First-principles data

[r²SCAN] Al1 Cd2 In3 O8 (R-3m): highest zone-centre vibration of the computed cell = 633.8 cm⁻¹, energy of mixing from CdAl2O4 and CdIn2O4 in the Fd-3m structure = 29.54 meV/atom
[GGA-PBEsol] Ba1 Br2 Mg1 O2 Pb1 (Cm): calculated smallest direct gap = 2.704 eV
[SCAN] Ag1 Mg1 Zn1 (Imma): density of states within about 0.2 eV of the Fermi level = 0.239 states/eV per atom
[r²SCAN] I3 K1 Sr1 (Cmcm): volume = 44.2 Å³/atom
[rev-vdW-DF2] Ag1 Rh2 Sn1 (Fm-3m): density of states within about 0.2 eV of the Fermi level = 0.436 states/eV per atom, mean Fermi velocity = 4.878 10⁵ m/s
[r²SCAN] Au1 Ta2 (P4/nmm): volume = 17.7 Å³/atom
[HSE06] Ir1 Ni3 Sc2 (R-3m): elastic constant C33 = 267.0 GPa, elastic constant C44 = 58.61 GPa, Poisson's ratio (Hill average) = 0.345, longitudinal speed of sound in a polycrystal = 5.305 km/s, transverse speed of sound in a polycrystal = 2.583 km/s, elastic Debye temperature = 356.9 K
[GGA-PBEsol] Al2 As3 Ga2 P1 (P3m1): formation energy = -0.40 eV/atom
[rVV10] Ge3 S5 Se5 Sn2 (P3m1): lowest optical phonon at the zone centre (negative if imaginary) = 13.92 cm⁻¹
[rVV10] Fe2 Ga2 S5 (P-3m1), under uniaxial strain of +2.4% in the [11-20] direction (remark: not the ground state): lowest optical phonon at the zone centre (negative if imaginary) = 35.13 cm⁻¹
[GGA-PBEsol] Al1 Rh3 (P4/mbm), at the lattice parameters of Pd3Al: phonon-limited resistivity at 300 K = 23.2 μΩ cm
[r²SCAN] β′-MoO3, (001) plane strained biaxially by -2%: energy relative to the unstrained cell = 3.409 meV/atom, mean in-plane stress, positive in tension = -2.325 GPa
[optB88-vdW] S2 Sn1 Zn1 (C2): volume = 23.8 Å³/atom
[LDA] Cd3 Mg1 Se2 Te2 (Amm2): volume = 29.4 Å³/atom
[MACE-MPA-0 (machine-learned potential)] Ag2 Br2 Cl2 Hg1 (C2) (remark: without LO-TO splitting): highest zone-center phonon frequency = 197 cm-1
[MACE-MPA-0 (machine-learned potential)] Na2InSbI5Br (P1): bulk modulus = 12 GPa